Calculations on rhombohedral lanthanum iron oxide [R-3c] (ε_biax = -3% in the (0001) plane) with DFT (PBE) yield an electron effective mass of 1.25 m_e.